HZO (space group Pc), Si incorporated on the Hf sublattice next to an O self-interstitial (Si_Hf–O_i), polar orthorhombic phase, Hf and Zr in alternate (001) planes, charge -1, spin 1/2, about C1 symmetry, nucleus: Zr with 8 O at 2.13 to 2.45 Å, 2.29 Å from the atom with the most spin; r2SCAN on HSE06 geometries (remark: this charge is never the stable one); quadrupolar coupling constant of ⁹¹Zr -34.0 MHz; site spin magnetisation (Voronoi-cell integration) -0.011 electrons
monoclinic ZrO2 (space group P21/c), Mg on Zr's site next to Ta on Zr's site, charge -2, spin 1/2, about C1 symmetry, nucleus: Zr with 7 O at 1.98 to 2.37 Å, 3.87 Å from the atom with the most spin; HSE06 (remark: not checked against measurements); quadrupolar coupling constant of ⁹¹Zr -31.3 MHz; ηQ 0.30